{"formula": "amorphous Ga-Zn mixed oxide with a molar Ga-to-Zn ratio of 2:1", "case": "O atom (bonded to 2 Ga and 1 Zn; 3.76 Å from the defect) at interstitial H (charge -1; as H on metal; nearest metals Ga at 1.7 Å, Ga at 1.8 Å, Zn at 2.7 Å, Zn at 3.0 Å and Ga at 3.1 Å)", "xc": "HSE06 on r²SCAN geometries", "remark": "such values missed their lab check; a learned potential made the glass; usually not the lowest form at this charge", "¹⁷O quadrupole coupling constant (C_Q) [MHz]": 5.37}
{"formula": "amorphous In-Zn oxide (In:Zn = 1:2)", "case": "O atom (bonded to 4 In; 2.70 Å from the defect) at interstitial H (charge -1; as H on metal; nearest metals Zn at 1.8 Å, In at 2.0 Å, Zn at 2.8 Å, Zn at 3.0 Å and In at 3.0 Å)", "xc": "LAK on r²SCAN geometries", "remark": "such values missed their lab check; a learned potential made the glass; usually not the lowest form at this charge; the sign means little, as η is near 1", "¹⁷O quadrupole coupling constant (C_Q) [MHz]": -1.72}
{"formula": "amorphous In-Ga-Zn-O (In:Ga:Zn = 2:1:3)", "case": "O atom (bonded to 4 Zn; 2.89 Å from the defect) at an O vacancy holding two H (charge 0; as two H on metals; the missing O was bonded to 1 Ga and 3 Zn; nearest metals Zn at 1.9 Å, Zn at 2.0 Å, Zn at 2.5 Å, Ga at 3.2 Å and Zn at 3.3 Å)", "xc": "LAK on r²SCAN geometries", "remark": "such values missed their lab check; a learned potential made the glass", "¹⁷O quadrupole coupling constant (C_Q) [MHz]": 2.87}
{"formula": "amorphous In-Ga oxide (In:Ga = 1:5)", "case": "O atom (bonded to 3 Ga; 2.91 Å from the defect) at an O vacancy holding one H (charge +1; as H on metal; the missing O was bonded to 1 In and 2 Ga; nearest metals Ga at 1.6 Å, Ga at 2.0 Å, In at 2.5 Å, Ga at 3.3 Å and Ga at 3.6 Å)", "xc": "r2SCAN", "remark": "such values missed their lab check; a learned potential made the glass; the sign means little, as η is near 1", "¹⁷O quadrupole coupling constant (C_Q) [MHz]": -4.54, "η (EFG)": 0.98}
{"formula": "amorphous Ga-Zn mixed oxide with a molar Ga-to-Zn ratio of 1:1", "case": "O atom (bonded to 2 Ga and 2 Zn; 3.59 Å from the defect) at an O vacancy holding one H (charge -1; as H on metal; the missing O was bonded to 2 Ga and 1 Zn; nearest metals Zn at 1.7 Å, Ga at 1.9 Å, Zn at 2.5 Å, Zn at 3.0 Å and Ga at 3.1 Å)", "xc": "LAK on r²SCAN geometries", "remark": "such values missed their lab check; a learned potential made the glass; metals trap two of the electrons; includes a lasting rearrangement of the glass", "¹⁷O quadrupole coupling constant (C_Q) [MHz]": 2.42}
{"formula": "amorphous In-Ga-Zn-O (In:Ga:Zn = 3:2:1)", "case": "O atom (bonded to 1 In and 2 Ga; 3.25 Å from the defect) at an O vacancy (charge 0; the missing O was bonded to 3 In; nearest metals In at 1.7 Å, In at 2.0 Å, In at 2.3 Å, Ga at 3.0 Å and Ga at 3.5 Å)", "xc": "HSE06 on r²SCAN geometries", "remark": "such values missed their lab check; a learned potential made the glass", "¹⁷O quadrupole coupling constant (C_Q) [MHz]": 4.85}
{"formula": "amorphous In-Zn mixed oxide with a molar In-to-Zn ratio of 2:1", "case": "O atom (bonded to 3 In and 1 Zn at 2.01 to 2.26 Å), quenched, defect-free, sample ID 6", "xc": "HSE06 on r²SCAN geometries", "remark": "such values missed their lab check; a learned potential made the glass", "¹⁷O quadrupole coupling constant (C_Q) [MHz]": 2.27}
{"formula": "amorphous Ga-Zn mixed oxide with a molar Ga-to-Zn ratio of 1:5", "case": "O atom (bonded to 1 Ga and 3 Zn; 2.68 Å from the defect) at an O vacancy (charge 0; the missing O was bonded to 2 Ga and 1 Zn; nearest metals Ga at 1.5 Å, Ga at 1.5 Å, Zn at 2.1 Å, Zn at 3.0 Å and Zn at 3.4 Å)", "xc": "r2SCAN", "remark": "such values missed their lab check; a learned potential made the glass", "¹⁷O quadrupole coupling constant (C_Q) [MHz]": 2.68, "η (EFG)": 0.65}